Simulation summary

LDA (VWN) run on A15 vanadium-gallium finished: density of electronic states g(E) within roughly 0.2 eV on either side of the Fermi level = 1.889 states/eV per atom, max. atomic spin moment ms = 0.000 μ_B
SCAN run on Al2GaN4Sb (space group P-42m) finished: density of electronic states g(E) within roughly 0.2 eV on either side of the Fermi level = 0.246 states/eV per atom
DFT (PBEsol) run on AgAuZn2 (space group Fm-3m), cell parameters taken from AuCuZn2 finished: density of electronic states g(E) within roughly 0.2 eV on either side of the Fermi level = 0.230 states/eV per atom, mean magnitude of the group velocity on the Fermi surface = 14.43 10⁵ m/s
DFT (r2SCAN) run on Mo3N4V (space group P2/m) finished: density of electronic states g(E) within roughly 0.2 eV on either side of the Fermi level = 0.512 states/eV per atom
DFT (PBE) run on AlB2-type molybdenum diboride finished: density of electronic states g(E) within roughly 0.2 eV on either side of the Fermi level = 0.486 states/eV per atom, mean magnitude of the group velocity on the Fermi surface = 6.550 10⁵ m/s
DFT (LDA) run on Ba2TiTaO6 (space group P4/mmm) finished: density of electronic states g(E) within roughly 0.2 eV on either side of the Fermi level = 0.196 states/eV per atom
DFT (r2SCAN) run on WGeSi (space group I4mm), at 6 GPa finished: density of electronic states g(E) within roughly 0.2 eV on either side of the Fermi level = 0.094 states/eV per atom
PBE+rVV10L run on cobalt(II) selenide (space group P6_3/mmc), +1.5% [0001] uniaxial strain finished: density of electronic states g(E) within roughly 0.2 eV on either side of the Fermi level = 0.931 states/eV per atom